r2SCAN predicts that a Ga atom (bonded to 4 O; 3.05 Å from the defect) at an O vacancy holding one H (charge +1; as H on metal; the missing O was bonded to 1 In, 1 Ga and 1 Zn; nearest metals Ga at 2.0 Å, In at 2.3 Å, Zn at 2.5 Å, Ga at 2.8 Å and Ga at 3.2 Å) in am-InGaZnO4 (remark: such values missed their lab check; a learned potential made the glass) has a quadrupole coupling C_Q of ⁷¹Ga of 19.5 MHz and a field-gradient asymmetry η of 0.75.